Calculated properties

We ran r2SCAN+U on Mo1 O6 Sc1 Sr2 in No. 14 and found that its rms displacement at 298 K (Mo, a) is 0.054 Å, its rms displacement at 298 K (Mo, b) is 0.055 Å, its rms displacement at 298 K (Mo, c) is 0.054 Å, its rms displacement at 298 K (O, a) is 0.087 Å, its rms displacement at 298 K (O, b) is 0.092 Å and its rms displacement at 298 K (O, c) is 0.089 Å.
When Ti2RuPdSb2 in I-42d is calculated with r2SCAN, the strongest Raman line is 211 cm-1, the strongest Raman line percent of area is 30, the strongest Raman line efficiency is 5100 ×10⁻⁹ per cm per sr, the total Raman efficiency is 17000 ×10⁻⁹ per cm per sr and the mean electronic permittivity is 19.21.